Crystal & System & Functional & Remark & Standard deviation over sites of the formation energy (charge +1) [eV] \\
\hline
one hydrogen atom at an oxygen vacancy site in amorphous InGaZnO$_{4}$ with a low density of 5.24 g/cm³ & Fermi energy set to the CBM, with respect to ½O$_{2}$ and ½H$_{2}$ & HSE06 (relaxed in HSE06) & a learned potential made the glass; not checked against measurements & 0.32 \\